DFT results

r²SCAN+rVV10 run on clean Rh(111), O atom (in Cl3MoO; bonded to Mo) of the adsorbed product of the step MoOCl4 → MoOCl3* + Cl*, at a coverage of 1.01/nm² (remark: the product may have lower forms) finished: d_O-Mo = 1.68 angstrom, vertical position with respect to the top non-H surface atom prior to adsorption = 3.1 angstrom
r²SCAN+rVV10 run on hydroxylated (1̄11) surface of monoclinic HfO₂ with 2.3 terminal and 2.3 bridging OH groups per nm², surface O atom (bonded to Mo of the adsorbate; accepting an H bond from O; 0.9 Å above the adsorbate-free surface's top heavy atom) beside the adsorbed product of the step O-MoCl4* + H2O → O-MoCl3(OH)* + HCl (earlier: MoCl5 binds at O-H and loses Cl as HCl), at a coverage of 0.76/nm² (remark: the product may have lower forms) finished: length of the O-Mo bond to the adsorbed species = 1.69 angstrom, length of the hydrogen bond accepted from oxygen, measured between H and the acceptor = 1.87 angstrom